DFT results

[PBEsol at r2SCAN's lattice] zinc-blende GaP (F-43m), O on P's site, charge +1, C3v symmetry: average O–Ga bond length (3 bonds of the defect O, 64-site supercell, single k-point) = 2.027 angstrom